With r2SCAN meta-GGA, we obtain for Na4ThMo4O16 (I41/a) a Na extraction potential at the weakest-binding occupied site of 5.90 V, a volume occupied by the most loosely bound sodium atom of -6.1 Å3, a sodium binding energy (weakest-bound atom) of 5.90 eV and a change in net cell magnetisation due to a single neutral Na vacancy of 1 μB.